Simulation summary

Compound & Space group & System & Method & Result & expt. \\
\hline
ZrPb3S8 & - & sheet & hybrid DFT (HSE06) & calculated smallest valence-to-conduction band gap at the same k-point 1.082 eV & - \\
orthorhombic NbP$_2$V & No. 44 & -4.5% biaxial strain in the (001) plane & DFT-PBE & unit-cell edge length a 3.098 Å; unit-cell parameter b 3.139 Å; c 11.61 Å; calculated density 6.054 g/cc; avg. NN distance r$_{NN}$ 2.405 Å; smallest first-neighbour distance of vanadium 2.380 Å & - \\
hcp Al & P63/mmc & - & DFT (LDA) & lowest optical-branch frequency at the BZ center (negative for an imaginary mode) 154.3 cm^-1 & - \\
half-Heusler PdSbSc & - & - & DFT-PBEsol & mean atomic volume 20.8 Å3/atom & - \\
monoclinic cadmium hafnate & No. 12 & - & WC & calculated band gap 2.51 eV & - \\
trigonal ordered Ga$_{0.5}$Al$_{0.5}$P & No. 156 & - & DFT-PBE & lowest optical-branch frequency at the BZ center (negative for an imaginary mode) 90.08 cm^-1 & - \\
CdP2SnS6 & R3 & - & rev-vdW-DF2 & mean atomic volume 23.1 Å3/atom & - \\
tetragonal HfS$_2$Sb$_2$Sr & No. 99 & - & DFT-PBEsol & formation energy -1.03 eV atom⁻¹ & - \\
MgAl2S2Se2 & R-3m & - & SCAN & CBM effective mass 0.43 m₀ & - \\
monoclinic Nb$_2$W$_5$ & No. 12 & +2% uniaxial strain along [100] & DFT-PBE & D(E) averaged from about 0.2 eV below to about 0.2 eV above E$_F$ 0.431 states/eV per atom & - \\
orthorhombic ordered W$_{0.75}$Mo$_{0.25}$Se$_2$ & No. 25 & +3% uniaxial strain along [010], other dimensions held & GFN1-xTB (tight binding) & energy difference ΔE with respect to the unstrained lattice 3.399 meV/atom; uniaxial stress (+ tensile, − compressive) 1.725 GPa & - \\
Ti2CuAl & P4/mmm & +1% biaxial strain in the (001) plane, other dimensions held & DFT (LDA) & D(E) averaged from about 0.2 eV below to about 0.2 eV above E$_F$ 1.021 states/eV per atom & - \\
Pb3Si4C3Ge4 & R3m & on the lattice of Sn3Si4C3Ge4 & DFT (r2SCAN) & D(E) averaged from about 0.4 eV below to about 0.4 eV above E$_F$ 0.262 states/eV per atom & - \\
B2 MnPd & - & - & DFT-PBE & D(E) averaged from about 0.4 eV below to about 0.4 eV above E$_F$ 0.594 states/eV per atom; maximum site-projected spin moment 3.896 Bohr magnetons; polarization-averaged intraband plasma energy 4.968 eV; directionally averaged resistivity–mean free path product 8.136 10⁻¹⁶ Ω m² & MnPd (P4/mmm): ordered moment = 4.4 μB (for Mn, neutron diffraction) \\
Al2NP & P-4m2 & - & DFT (r2SCAN) & compression modulus 133 GPa & - \\
monoclinic GaN$_3$ScY & No. 8 & -3% biaxial strain in the (001) plane, other dimensions held & DFT-PBEsol & hole effective mass (harmonic mean over directions) 0.320 m₀; energy difference ΔE with respect to the unstrained lattice 31.66 meV/atom; average in-plane stress (tensile positive) -15.04 GPa & - \\